Simulation summary

Compound & Symmetry & Theory & Nearest-neighbour bond length d(Ca–Pd) [angstrom] & Nearest-neighbour bond length d(Sr–Pd) [angstrom] \\
\hline
Sr$_2$CaPd & Pnma, no. 62 & r2SCAN & 2.90 & 3.19 \\